First-principles data

Within r²SCAN, Cl incorporated on the C sublattice (ClC) in MgSc2CSb [P2/m, #10] (1/6 substitution) is found to have a density of states within about 0.4 eV of the Fermi level of 0.579 states/eV per atom. Within r2SCAN+D3(BJ)-ATM, NbAu2 [I4/mmm] is found to have a density of states within about 0.4 eV of the Fermi level of 0.654 states/eV per atom. Ti6CuTeSe [P-6, #174] was studied in r²SCAN, where its density of states within about 0.4 eV of the Fermi level equals 0.732 states/eV per atom and its energy of mixing from Ti6CuTe2 and Ti6CuSe2 in the P-62m structure equals 6.572 meV/atom. Y2Pd5Ge2 [P4/mmm, #123] was studied in HSE, where its density of states within about 0.4 eV of the Fermi level equals 0.280 states/eV per atom. La3ZnIn2 [P-3m1, #164] was studied in GGA-PBEsol, where its density of states within about 0.4 eV of the Fermi level equals 0.891 states/eV per atom. Within GGA-PBEsol, Si incorporated on the In sublattice (SiIn) (next to 8 In and 4 Sn) in In3Sn4 [I4/mmm, #139] (1/15 substitution) is found to have a density of states within about 0.4 eV of the Fermi level of 0.483 states/eV per atom. Neutral antisite Se on the Ag sublattice (SeAg) (site 3 of 3) in Ag5SnSe6 [C2/m, #12] (supercell of 36 atoms) was studied in r²SCAN, where its density of states within about 0.4 eV of the Fermi level equals 0.388 states/eV per atom. Within rVV10, InAg6Ga [P4/mmm, #123] is found to have a density of states within about 0.4 eV of the Fermi level of 0.325 states/eV per atom. W substituting for Ta in Ta4AlSi [I422] (1 in 16) was studied in r2SCAN+SOC, where its density of states within about 0.4 eV of the Fermi level equals 0.539 states/eV per atom. Within GGA-PBEsol, PbCd4SeTe4 [Fmmm, #69] is found to have a density of states within about 0.4 eV of the Fermi level of 0.350 states/eV per atom. Within r²SCAN, a neutral missing Pd atom (VPd) (4-fold site) in MgLa2Pd3As4 [P-4m2, #115] (supercell of 40 atoms) is found to have a density of states within about 0.4 eV of the Fermi level of 0.327 states/eV per atom. Within r²SCAN, Ni incorporated on the Pd sublattice (NiPd) (site 1 of 2) in CoPd [P-6m2, #187] (25% Ni substitution) is found to have a density of states within about 0.4 eV of the Fermi level of 0.901 states/eV per atom, a spin polarisation near the Fermi level of -69.66 %, a net spin moment of the cell of 9.411 μB and a largest spin moment on one atom of 2.184 μB.